According to HSE06 ΔSCF on r2SCAN geometries, carbon replacing aluminum adjacent to germanium replacing aluminum in α-Al₂O₃ (charge +2, atom: O with 1 C at 1.30 Å and 1 Al at 2.02 Å, 1.3 Å from the defect) (remark: such values missed their lab check) has an EB(O 1s) − EB(O 1s, perfect crystal) of 3.16 eV.

At the LAK ΔSCF on r2SCAN geometries level, an O atom (neighbours Zn at 1.89 Å (which has 4 O), Zn at 1.96 Å (5 O), In at 1.98 Å (5 O); 2.5 Å from the defect) at an O vacancy holding one H (charge -1; as H on metal; the missing O was bonded to 4 In; nearest metals Ga at 1.7 Å, In at 1.7 Å, In at 1.8 Å, In at 3.2 Å and Zn at 3.6 Å) in amorphous InGaZnO_x (In/Ga/Zn molar ratio 4/1/1) (remark: not checked against measurements; a learned potential made the glass; it may ionize in a larger cell; metals trap two of the electrons, and in HSE06 such forms are almost never as stable as charge +1; without the cell's charged background, about 0.2 eV higher per unit of positive charge) shows an O 1s binding energy relative to the average for oxygen in the defect-free film of -0.75 eV.

According to HSE06 ΔSCF on r2SCAN geometries, an O atom (neighbours Zn at 1.98 Å (which has 4 O), In at 2.13 Å (6 O), Ga at 2.18 Å (5 O), In at 2.20 Å (6 O)) in amorphous InGaZnO4 (cooled at 3 K/ps) (defect-free, quenched sample 1) (remark: not checked against measurements; a learned potential made the glass) has an O 1s binding energy relative to the average for oxygen in the defect-free film of -0.32 eV.

According to r2SCAN ΔSCF on HSE06 geometries, an O atom (bonded to 2 Si at 1.61 to 1.62 Å with an angle of 130°; 4.1 Å into the amorphous SiO2 from the interface) in a stack of 4H-SiC(11-20) with an overlayer of SiO₂ (remark: atoms' shifts narrowly missed their lab check; one small model of the interface) has an O 1s CLS vs. mean BE inside a-SiO₂ of -0.16 eV.

At the PBEsol ΔSCF on r2SCAN+rVV10 geometries level, an O atom (in C2H3O2; bonded to C, and to 2 Hf of the surface) of reacted acetic acid (split into C2H3O2 (on Hf) and H (on N)) on aminated (001) surface of monoclinic HfO₂ with 3.8 bridging NH₂ and 3.8 bridging OH groups per nm² (surface coverage 0.95 nm⁻²) (remark: not checked against measurements; the surface is metastable, as it has a lower form; other products may be lower) shows a ΔBE(O 1s) vs. O bonded to C in AcOH(g) of -1.78 eV.

According to HSE06 ΔSCF on r2SCAN geometries, an O atom (neighbours Ga at 1.81 Å (which has 4 O), Zn at 1.96 Å (4 O), In at 2.11 Å (5 O)) in amorphous InGaZnO_x (In/Ga/Zn molar ratio 1/3/2) (sample 2, generated by quenching, no defect introduced) (remark: not checked against measurements; a learned potential made the glass) has an O 1s binding energy relative to the average for oxygen in the defect-free film of -0.85 eV.

At the PBEsol ΔSCF on r2SCAN geometries level, magnesium on a lattice site adjacent to oxygen on a lattice site in C (Fd-3m) (charge -2, atom: O with 2 C at 1.38 Å and 1 Mg at 1.72 Å, part of the defect) (remark: such values missed their lab check) shows an O 1s core-level binding energy shift relative to interstitial O in charge state 0 of -0.96 eV.

According to PBEsol ΔSCF on HSE06 geometries, an O atom (bonded to 3 Hf at 2.06 to 2.22 Å; 3.3 Å from the defect's centre; 2.6 Å into the amorphous HfO2 from the interface) at an O vacancy (charge +2; 0.3 Å into the amorphous Al2O3 from the interface) in a stack of a-HfO₂/a-Al₂O₃ stack (remark: atoms' shifts narrowly missed their lab check; one small model of the interface; includes a wider rearrangement of the stack; atoms move off their sites; the defect has rebonded away from its first site; not converged with the cell's size) has a ΔBE(O 1s) vs. the interior mean of defect-free amorphous HfO₂ of 0.75 eV and an O 1s core-level shift in the initial-state approximation, relative to the average for atoms inside the amorphous HfO₂ in the absence of the defect of 0.74 eV.